HSE12s run on sodium thallium chromium chloride NaTl2CrCl6 in P-3m1, (10-10)-oriented surface, 6.0 Å film finished: computed bandgap energy = 4.14 eV
r2SCAN+SOC run on RuSn3Pb5 in Amm2 finished: computed bandgap energy = 0.00 eV
r2SCAN run on ZrAg2In in P4mm, (110) surface, 9.0 Å film finished: computed bandgap energy = 0.00 eV
HSE06 run on PbAlO3 in Pm-3m finished: computed bandgap energy = 0.00 eV